DFT results

Formula  Space group  System  Functional  Remark  Calculated band gap [eV]  experiment
hexagonal Ca₃InN₃  #176  -  BLYP  -  0.76  -
WNi2Cu  P4/mmm  (110) surface, 7.5 Å film  WC  -  0.00  -
orthorhombic YTiVIr₂  #22  -  HSE12s  -  0.00  -
cubic Y₃AlN  #221  -  HSE06  -  0.00  -
tetragonal Ag₃CuAl₃  #107  (110) face, thickness t = 6.3 Å  HSE06  -  0.00  -
Tl₂ZrBr₆  -  slab cut parallel to the (001) plane, ~12 Å thick, indexed on the ordered crystal's axes, outermost Br replaced by I  N12-SX  -  3.41  -
monoclinic SnNi₂Se₂S  #12  -  HSE06  doubtful: it relaxed to a cell whose proportions differ from the given one's by over 8%  0.26  -
CsAlTe2  I4/mcm  (100) surface, 4.5 Å film  PBEsol  -  2.34  -
orthorhombic ordered Cd₀.₂Hg₀.₈S₀.₄Se₀.₆  #44  (100) face, thickness t = 8.5 Å  HISS  -  1.74  -
trigonal ZrSn₂S₆  #162  2D form, number of layers: 1  rVV10  -  0.83  -
tetragonal YFe₂GeP  #107  (100) face, thickness t = 7.7 Å  PBEsol+DMFT  -  0.00  -
Ca4BiTe2Br  I4/mmm  (100) surface, 9.4 Å film  HSE06  -  1.89  -
hexagonal LaH₃O₃  #176  (0001) face, thickness t = 7.6 Å  PBEsol  -  4.30  -
purple gold (AuAl₂)  -  -  HSE06  -  0.00  band gap 0 eV (a metal, no gap)
AlIn3O6  Imm2  -  HSEsol  -  2.50  -
rhombohedral RbScS₂  #166  (112̄0) face, thickness t = 11.4 Å  HISS  -  3.43  -
tetragonal Ag₂MnSiS₄  #121  -  DD-r²SCANH  -  2.60  -
B11 TiAg  #129  -  HISS  -  0.00  -
Sc2RuIr  Fm-3m  (110) surface, 9.0 Å film  HSE06  -  0.00  -
Zr2TiO6  P42/mnm  (100) surface, 4.8 Å film  HSE06  -  5.45  -
monoclinic Tc₂P₃  #12  -  PBEsol  -  0.00  -
hexagonal LaRh₂  #194  -  PBEsol  -  0.00  LaRh2 (Fd-3m): band gap 0 eV (a metal, no gap)
Sc₂Co₂Zn  -  slab cut parallel to the (100) plane, ≈10-Å-thick layer, indices in the ordered crystal's lattice basis  vdW-DF-cx  -  0.00  -
monoclinic ordered Mg₀.₅Hg₀.₅Cu₄P₂  #12  -  PBEsol  -  0.00  -